Computed values

r2SCAN + T-matrix and Boltzmann transport run on cubic boron arsenide, Cl interstitial, defect charge +1, carrier-phonon scattering not included (remark: this method missed its lab check on dopants that give free carriers; rough, as an atom is too loosely held to be harmonic) finished: critical defect concentration for a 10% drop in κL at room temperature = 5.2e+17 per cm³, critical defect concentration for a 50% drop in κL at room temperature = 5.5e+18 per cm³
LAK on r2SCAN geometries run on amorphous In-Ga-Zn-O (In:Ga:Zn = 3:2:1), O atom (bonded to 1 In, 1 Ga and 1 Zn; 3.55 Å from the defect) at interstitial H (charge -1; as a hydroxyl; nearest metals Ga at 2.3 Å, Ga at 2.6 Å, Zn at 2.6 Å, Ga at 2.7 Å and In at 2.9 Å) (remark: such values missed their lab check; a learned potential made the glass; it may ionize in a larger cell; metals trap two of the electrons, and in HSE06 such forms are almost never as stable as charge +1) finished: ¹⁷O quadrupole coupling C_Q (eQV_zz/h) = 5.71 MHz